First-principles data

compound; symmetry; system; functional; remark; result
Au1 K1 S1; Cmcm, #63; calculated at 300 K; r2SCAN+rVV10; -; "median speed (heat carriers along the worst direction) 1.2 km/s; median lifetime (heat carriers along the worst direction) 12 ps"
As1 Ba2 Ca2 O1 Sb1; I4mm, #107; -; r2SCAN+rVV10; -; isochoric specific heat at 298 K 0.291 J/(g K)
Nd1 P5; P2_1/m, #11; -; DFT (r2SCAN); may be too low, without LO-TO splitting; highest phonon frequency 501 cm-1
Na3 O1 S3 V1; Cmc2_1, #36; p-type conduction; r2SCAN + SOC; -; "Seebeck coefficient at 900 K (doping 1e+18 per cm³) 797 μV/K; Seebeck coefficient at 900 K (doping 1e+19 per cm³) 598 μV/K; Seebeck coefficient at 900 K (doping 1e+20 per cm³) 401 μV/K; Seebeck coefficient at 900 K (doping 1e+21 per cm³) 210 μV/K"